Calculated properties

DFT (r2SCAN) gives Sr3Ir7Ga2 (R-3m) a small-sphere absorption in water over the 400–700 nm range of 16 μm²/μm³ and a small-sphere absorption in water over the 700–1350 nm range of 3.3 μm²/μm³.
r²SCAN+rVV10 predicts that triclinic C15H8Br2N2 (P-1) has a C44 of 4.1 GPa, a C55 of 5.1 GPa, a C66 of 3.0 GPa, a C14 of 0.1 GPa, a C15 of 1.2 GPa and a C16 of -0.3 GPa.
DFT (r2SCAN) predicts that cubic AuMgPtY (F-43m) has an imaginary part of the dielectric constant due to interband transitions at 3 eV of 5.4 and an imaginary part of the dielectric constant due to interband transitions at 5 eV of 4.9.
r²SCAN+rVV10 gives tetragonal Rb4S4Si (P42/nmc) a principal EFG component Vzz at the S site of 11.8 ×10²¹ V/m², a η of the EFG at S of 0.22, a modulus of the sulfur nuclear quadrupole coupling e²Qq/h of 19.9 MHz and a highest S NQR frequency of 10.0 MHz.
DFT (r2SCAN) predicts that orthorhombic BiPd2Y (Pmmn) has a volume of 20.5 Å³/atom.
DFT (r2SCAN) gives Ca3Ga2Al3 (P63/mmc) a modulus of the aluminum nuclear quadrupole coupling e²Qq/h of 2.78 MHz and a highest Al NQR frequency of 0.833 MHz.
DFT (r2SCAN) predicts that monoclinic Au3GaSr3 (C2/m) has a nearest-neighbour bond length d(Au–Ga) of 2.58 Å, an Au–Au nearest-neighbor distance of 2.91 Å and a nearest-neighbour bond length d(Sr–Au) of 3.26 Å.
DFT (r2SCAN) predicts that rhombohedral NiPt2Sc4Zn (R-3m) has a per-atom electron population of the occupied Zn(3d) states of 9.9 and a normalized first moment of the occupied Zn 3d projected density of states about EF of -7.57 eV.
r²SCAN+rVV10 shifted to the HSE06 gap predicts that rhombohedral Al2Br8RbTl (R-3) has an ordinary refractive index at 589 nm of 1.84 and a real part of the refractive index for E ∥ c at 589 nm of 1.83.
hybrid DFT (HSE06) predicts that pyrochlore praseodymium zirconate (remark: 4f levels left out) has a calculated smallest direct gap of 5.33 eV.
DFT (r2SCAN) gives CeFe2Si2 (I4/mmm) an imaginary part of the dielectric constant due to interband transitions at 3 eV of 11 and an imaginary part of the dielectric constant due to interband transitions at 5 eV of 9.0.
DFT (r2SCAN) gives NaEu3(SO4)4 (Pm) a density of electronic states at εF of 0.63 per eV per atom.